{"compound": "Ni2BaGe", "space_group": "P6_3/mmc, hexagonal", "method": "r²SCAN", "net spin moment [Bohr magnetons per atom]": 0.00}
{"compound": "PdCu2Cs4S6", "space_group": "P-1, triclinic", "method": "r2SCANh", "net spin moment [Bohr magnetons per atom]": 0.00}
{"compound": "CuScTe2", "space_group": "P63mc", "method": "HSE06", "net spin moment [Bohr magnetons per atom]": 0.00}
{"compound": "RhLi2", "space_group": "P-3m1, trigonal", "method": "PBE", "net spin moment [Bohr magnetons per atom]": 0.00}
{"compound": "Cd2BaLi3", "space_group": "P6/mmm, hexagonal", "method": "PBEsol", "net spin moment [Bohr magnetons per atom]": 0.00}
{"compound": "CuBaTeF", "space_group": "P4/nmm, tetragonal", "method": "r²SCAN", "net spin moment [Bohr magnetons per atom]": 0.00}
{"compound": "MgBi2I2", "space_group": "R-3m, rhombohedral", "method": "r2SCAN+rVV10", "net spin moment [Bohr magnetons per atom]": 0.00}
{"compound": "BiAgSCl2", "space_group": "Cmcm, orthorhombic", "method": "r2SCAN+D4", "net spin moment [Bohr magnetons per atom]": 0.00}